DFT-PBEsol run on Nb diffusion along the (11-22)[1-100] symmetric tilt grain boundary in hcp Ru (remark: the same calculation in r2SCAN missed its lab check) finished: energy of the substitutional Nb above the most stable state of Nb there = 0.00 eV, energy of the pair of substitutional Nb and a vacancy on Ru sites above the most stable state of Nb there = 2.15 eV